DFT results

Formula	Symmetry	Method	Remark	Energy of mixing from Re and Os in the P63/mmc structure [meV/atom]
hexagonal ReOs7	P-6m2, no. 187	LAK	doubtful: it includes the strain energy of another functional's geometry	-52.01